Calculated properties

r²SCAN+rVV10 gives the band of the symmetric Si-H stretch of SiH3 bonded to Ge (one mode per cell) at the reacting site after the step SiH4(g) → SiH3* + H* (at the two atoms of one dimer (bare Ge and bare Ge)) on H/Si(001)-(2×1) (fully covered apart from the reacting sites) (cell area 2.4 nm²) (remark: the product may have lower forms) a harmonic vibrational wavenumber ν̃ of 2203 cm^-1, an anharmonic frequency (Morse estimate) of 2125 cm^-1 and a harmonic wavenumber after deuteration (H → D) of 1566 cm^-1.
r²SCAN+rVV10 predicts that the band of the Si-O stretch of O bonded to two Si (mixed with the O-Si stretch of SiH3 bonded to O; one mode per cell) at the reacting site after the step O-H* + SiH3(NiPr2) → O-SiH3* + HNiPr2 on amorphous SiO2 with 4.1 OH per nm² (1.5 nm² cell) (remark: such values missed their lab check in r2SCAN+rVV10; one small patch, and a learned potential made the glass; the product may have lower forms) has a harmonic vibrational wavenumber ν̃ of 1121 cm^-1 and a harmonic wavenumber after deuteration (H → D) of 1111 cm^-1.
HSE06 at r²SCAN's lattice predicts that the vacancy-H pair (v_O–Hᵢ) in monoclinic HfO₂ (charge -1, at a 4-fold site of O, C1 symmetry, local vibrational mode: the highest of 3) has an ω_harm of 1470 cm^-1.
rev-vdW-DF2 predicts that the band of the scissor of NH2 bonded to two Si (one mode per cell) at the reacting site after the step N-H* + MoCl5 → N-MoCl4* + HCl on β-Si₃N₄(0001) with NH₂ and NH coverages of 6.0 and 6.0 nm⁻² (cell area 1.5 nm²) (remark: such values missed their lab check in r2SCAN+rVV10; the product may have lower forms) has a harmonic vibrational wavenumber ν̃ of 1547 cm^-1.